According to DFT (r2SCAN), scheelite-type sodium lanthanum tungstate [No. 82] has a Bader partial charge averaged over Na sites of 0.91 e, a Bader partial charge averaged over La sites of 2.30 e, a Bader partial charge averaged over W sites of 2.99 e and a Bader partial charge averaged over O sites of -1.15 e.